Computed values

crystal & case & method & remark & result \\
\hline
pristine Cu(111) & Cl atom (bonded to B, and to Cu of the surface) of intact adsorbed BCl2, adsorbate coverage of 1.14 per nm² & r2SCAN ΔSCF on r2SCAN+rVV10 geometries & its lab check passed, but had no case like this & Cl 2p3/2 binding energy (referenced to the Fermi level, calibrated to one measured line) 199.07 eV \\
bare NiSi(010), in the setting Pnma, whose b is the shortest axis & Cl atom (in AlCl2; bonded to Al, and to Ni of the surface) of reacted AlMeCl2 (split into AlCl2 (on Ni and Si) and CH3 (on Si)), coverage 0.89 per nm² & r2SCAN ΔSCF on r2SCAN+rVV10 geometries & its lab check passed, but had no case like this; the thin slab distorts; the surface is metastable, as it has a lower form; other products may be lower & Cl 2p3/2 binding energy (referenced to the Fermi level, calibrated to one measured line) 198.54 eV \\
pristine Mo(110) & Cl atom (bonded to 3 Mo of the surface) of the adsorbed product of the step MoOCl4 → MoOCl3* + Cl*, adsorbate coverage of 0.89 per nm² & PBEsol ΔSCF on r2SCAN+rVV10 geometries & its lab check passed, but had no case like this; the product may have lower forms & Cl 2p3/2 binding energy (referenced to the Fermi level, calibrated to one measured line) 199.46 eV \\
CoSi$_2$(111) without adsorbates, its outer trilayer consisting of one Co plane between two Si planes & Cl atom (in BCl2; bonded to B, and to Si of the surface) of reacted BCl3 (split into BCl2 (on Co and Si) and Cl (on Co and Si)), adsorbate coverage of 0.91 per nm² & r2SCAN ΔSCF on r2SCAN+rVV10 geometries & its lab check passed, but had no case like this; other products may be lower & Cl 2p3/2 binding energy (referenced to the Fermi level, calibrated to one measured line) 199.22 eV \\
clean monoclinic ZrO$_2$($\bar{1}$11) surface & Cl atom (bonded to Hf, and to 2 Zr of the surface) of intact adsorbed HfCl4, adsorbate coverage of 0.75 per nm² & r2SCAN ΔSCF on r2SCAN+rVV10 geometries & its lab check passed, but had no case like this; partly dissociated, with a bond stretched by over 18% & Cl 2p3/2 binding energy (referenced to the vacuum level of the adsorbate-free surface, calibrated to one measured line) 203.63 eV \\
HfO$_2$ (amorphous, 6.7 surface OH per nm²) & Cl atom (bonded to Si, and to Hf of the surface) of intact adsorbed SiCl4, adsorbate coverage of 0.84 per nm² & HSE06 ΔSCF on r2SCAN+rVV10 geometries & its lab check passed, but had no case like this; one small patch, and a learned potential made the glass; at best metastable, as a reacted form is lower & Cl 2p3/2 binding energy (referenced to the vacuum level of the adsorbate-free surface, calibrated to one measured line) 203.13 eV \\
hydroxylated α-cristobalite SiO$_2$(101) (single silanols, 4.9 OH/nm²) & Cl atom (in Cl2H2NZr; bonded to Zr; one of 2 alike) of the adsorbed product of the step O-ZrCl3* + NH3 → O-ZrCl2(NH2)* + HCl (earlier: ZrCl4 binds at O-H and loses Cl as HCl), adsorbate coverage of 0.61 per nm² & r2SCAN ΔSCF on r2SCAN+rVV10 geometries & its lab check passed, but had no case like this; the product may have lower forms & Cl 2p3/2 binding energy (referenced to the vacuum level of the adsorbate-free surface, calibrated to one measured line) 204.68 eV \\
Si(100)-(2×1), with one Cl on each dimer atom & surface Cl atom (bonded to Si of the adsorbate; 3.6 Å above the adsorbate-free surface's top heavy atom) beside reacted Si2H6 (split into ClH3Si (with Cl from the slab, with no bond to the surface) and SiH3 (on Si)), coverage 0.85 per nm² & PBEsol ΔSCF on r2SCAN+rVV10 geometries & its lab check passed, but had no case like this; other products may be lower & Cl 2p3/2 binding energy (referenced to the vacuum level of the adsorbate-free surface, calibrated to one measured line) 205.14 eV \\